compound  symmetry  case  functional  remark  result  expt.
cubic NiInSb  F-43m  V_Sb× center, 24-atom cell, from the pure elements  DFT (PBEsol)  doubtful  E_f 1.54 eV  -
Zr2Cu2GeSiP2  P-4m2  neutral Zr interstitial, 32-atom cell, from the pure elements  r2SCAN meta-GGA  -  E_f 4.99 eV  -
pyrite cobalt disulphide  -  -  HSEsol  -  theoretical bandgap energy 0.00 eV  band gap = 0 eV (a metal, no gap)
monoclinic magnesium tungsten oxide  -  Mn_Mg center, 1 in 4  HISS  -  theoretical largest spacing between adjacent energy levels near the Fermi level 4.166 eV; theoretical E_gap (HOMO-LUMO) 4.166 eV; net spin magnetization integrated over the cell 5 μB  undoped MgWO4 (wolframite, P2/c): band gap = 4.06 eV (direct, optical absorption)